Calculated properties

thermal ALD of Ti5Si3 on Si/Ti-terminated Ti5Si3(0001) from Ti(N(CH3)2)2Cl2, then SiH4, then H2 (doses: 10 Pa for 2 s then 100 Pa for 10 s then 100 Pa for 10 s, with 5 s purges) was studied in a mean-field microkinetic model on RPBE//rev-vdW-DF2 (worse than guessing on published processes) (remark: this model missed its lab check; growth from the precursor alone may be false; the model has no sink for the precursor's carbon, so any that stays limits growth), where its onset temperature of the ALD window in a scan from 50 to 400 °C equals 200 °C.

thermal ALD of Ru on Ru(10-11) from Ru(CH2CHCHCH2)(PhEt), then O2, then H2 (doses: 10 Pa for 2 s then 100 Pa for 10 s then 100 Pa for 10 s, with 5 s purges, PhEt: ethylbenzene) was studied in a mean-field microkinetic model on RPBE//rev-vdW-DF2 (worse than guessing on published processes) (remark: this model missed its lab check; the precursor already loosens a ligand as it lands; the model has no sink for the precursor's carbon, so any that stays limits growth; saturation is unsure, as dense layers rebuild the surface; near this end, the lack of growth may be false, as a ligand can't leave in the model; near this end, the cycles swing, perhaps falsely, and their mean is taken), where its onset temperature of the ALD window in a scan from 50 to 400 °C equals 75 °C.

thermal ALD of Mo on Mo(111) from Mo(CH2CHCH2)Cp(CO)2, then H2O (doses: 10 Pa for 2 s then 100 Pa for 10 s, with 5 s purges) was studied in a mean-field microkinetic model on rev-vdW-DF2 (worse than guessing on published processes) (remark: this model missed its lab check; the precursor already loosens a ligand as it lands; the model has no sink for the precursor's carbon, so any that stays limits growth; saturation is unsure, as dense layers rebuild the surface; rests on which adsorbates are assumed to crowd each other; the precursor may go on decomposing, so the real window may end far lower; the film may be impure), where its onset temperature of the ALD window in a scan from 50 to 400 °C equals 325 °C.

thermal atomic layer deposition of TiN from Ti(C₆H₆)₂, followed by H₂ and then NH₃, on the mixed N/Ti-terminated TiN(100) surface (doses: 10 Pa for 2 s then 100 Pa for 10 s then 100 Pa for 10 s, with 5 s purges) was studied in a mean-field microkinetic model on optB88-vdW//rev-vdW-DF2 (worse than guessing on published processes) (remark: this model missed its lab check; the model lacks some of a nitride's states, so a lack of growth may be false; growth from the precursor alone may be false; the model has no sink for the precursor's carbon, so any that stays limits growth; near this end, the lack of growth may be false, as a ligand can't leave in the model), where its onset temperature of the ALD window in a scan from 50 to 400 °C equals 250 °C.

thermal Ir ALD on Ir(100) using (MeCp)Ir(COD) followed by NH₃ (doses: 10 Pa for 2 s then 100 Pa for 10 s, with 5 s purges, cod: 1,5-cyclooctadiene) was studied in a mean-field microkinetic model on r2SCAN+rVV10//rev-vdW-DF2 (worse than guessing on published processes) (remark: this model missed its lab check; the model has no sink for the precursor's carbon, so any that stays limits growth; near this end, the cycles swing, perhaps falsely, and their mean is taken), where its onset temperature of the ALD window in a scan from 50 to 400 °C equals 400 °C.

Within a mean-field microkinetic model on optB88-vdW//rev-vdW-DF2 (worse than guessing on published processes), thermal ALD of Ni2Si on Ni-terminated δ-Ni2Si(100) (axes b < a < c) from Ni(EtCp)2, then Si2Cl6, then H2 (doses: 10 Pa for 2 s then 100 Pa for 10 s then 100 Pa for 10 s, with 5 s purges) (remark: this model missed its lab check; growth from the precursor alone may be false; the model has no sink for the precursor's carbon, so any that stays limits growth) is found to have an onset temperature of the ALD window in a scan from 50 to 400 °C of 150 °C.

Within a mean-field microkinetic model on rev-vdW-DF2 (worse than guessing on published processes), thermal ALD of Ni on Ni(111) using Ni(CH₂CHCH₂)₂ and O₂ (doses: 10 Pa for 2 s then 100 Pa for 10 s, with 5 s purges) (remark: this model missed its lab check; the growth of metal is probably false, as such processes give oxides; may miss an oxide, with no Hubbard U; the model has no sink for the precursor's carbon, so any that stays limits growth; saturation is unsure, as dense layers rebuild the surface; rests on which adsorbates are assumed to crowd each other; the precursor may go on decomposing, so the real window may end far lower; the film may be impure; by-products leave only because the model's crowding weakens their binding) is found to have an onset temperature of the ALD window in a scan from 50 to 400 °C of 150 °C.